Simulation summary

formula  symmetry  theory  lowest optical phonon at the zone centre (negative if imaginary) [cm⁻¹]
CaSc<sub>2</sub>Si<sub>2</sub>O<sub>8</sub>  P-3c1  MACE-MPA-0 (machine-learned potential)  42.88